We ran r²SCAN+U on PdMnF6 in #163 and found that its heat of formation is -2.09 eV atom⁻¹.
We ran r²SCAN on NiAgBa2O4 in #65 and found that its heat of formation is -1.79 eV atom⁻¹.
When BaPt3CuAu in P-6m2 is calculated with r²SCAN, the heat of formation is -0.54 eV atom⁻¹.
When RePbO4Cl in #31 is calculated with r²SCAN, the heat of formation is -1.68 eV atom⁻¹.
We ran r²SCAN on brownmillerite GaCoSr2O5 in #46 and found that its heat of formation is -2.34 eV atom⁻¹.
We ran GGA-PBE on Co2Li in #227 and found that its heat of formation is 0.17 eV atom⁻¹.
When quadruple perovskite Mn7NaO12 in #204 is calculated with r²SCAN, the heat of formation is -2.07 eV atom⁻¹.
When Hf3Cd in Pm-3n is calculated with r²SCAN, the heat of formation is 0.03 eV atom⁻¹.
When Ca3InGeI5 in P3m1 is calculated with optB86b-vdW, the heat of formation is -1.27 eV atom⁻¹.
When IrLa2I2 in #166 is calculated with r²SCAN+D3, the heat of formation is -1.33 eV atom⁻¹.
We ran r²SCAN on Cr7In2Fe2S16 in #160 and found that its heat of formation is -0.91 eV atom⁻¹.
When PbIBr in #148 is calculated with GGA-PBE, the heat of formation is -0.79 eV atom⁻¹.
We ran r²SCAN+U on VFe3O6 in #2 and found that its heat of formation is -1.86 eV atom⁻¹.
We ran HSE on c-BAs and found that its heat of formation is -0.11 eV atom⁻¹.
When Cu3Mg2SbO6 in C2/m is calculated with r²SCAN, the heat of formation is -1.70 eV atom⁻¹.
When Al3Ag7Li2 in #139 is calculated with r²SCAN, the heat of formation is -0.15 eV atom⁻¹.
When β-PtI2 in #14 is calculated with r²SCAN+rVV10, the heat of formation is -0.17 eV atom⁻¹. As measured, PtI2 (phase not stated) has a formation enthalpy of -16.7 kJ/mol (298 K).
When In6Pt2Pd3 in #123 is calculated with GGA-PBE, the heat of formation is -0.45 eV atom⁻¹.
We ran r²SCAN on Hf2GeO6 in #15 and found that its heat of formation is -3.07 eV atom⁻¹.
When GaKO2 in #33 is calculated with r²SCAN, the heat of formation is -2.03 eV atom⁻¹.
When Ag2S in R-3m is calculated with r²SCAN+D4, the heat of formation is -0.06 eV atom⁻¹. Experiment gives Ag2S (α) a formation enthalpy of -31.8 kJ/mol (298 K).
When Ir2CeB2 in #139 is calculated with r²SCAN, the heat of formation is -0.75 eV atom⁻¹.
When Y2MgS3F2 in I4/mmm is calculated with r²SCAN, the heat of formation is -2.88 eV atom⁻¹.
We ran r²SCAN on AgCr2O4(SO4)2 in P-1 and found that its heat of formation is -1.41 eV atom⁻¹.